Mg₄GeSiO₈ (space group P3m1, no. 156), V_Mg⁰ (site 1 of 2), supercell of 28 atoms
functional: GGA-PBE
net spin magnetic moment per cell: 2 μ_B
largest atomic spin magnetic moment: 0.307 μ_B

strontium titanate (space group R3m, no. 160), Fe_Ti, 1 of 7 replaced
functional: r2SCAN+rVV10
remark: doubtful
net spin magnetic moment per cell: 4 μ_B
largest atomic spin magnetic moment: 3.244 μ_B